DFT results

ThNbGe (I4/mmm), (001) surface
functional: DFT (r2SCAN)
vacuum work function: 2.49 eV

(112̄0)-oriented W₂Al surface (P3̄m1, no. 164)
functional: DFT (r2SCAN)
remark: on (11−20), next to W
r2SCAN activation energy for dissociation of adsorbed N₂: 0.70 eV

TlLa₂I₂ (R3̄m, no. 166)
functional: r²SCAN+rVV10
ΔEf: -1.19 eV/atom

Zr₂TiN (P6₃/mmc, no. 194)
functional: DFT (r2SCAN)
density ρ: 6.03 g/cc
decomposition energy (negative if stable): 157 meV atom⁻¹
E_coh per atom: 6.12 eV/atom
density of states at the Fermi level: 0.74 per eV per atom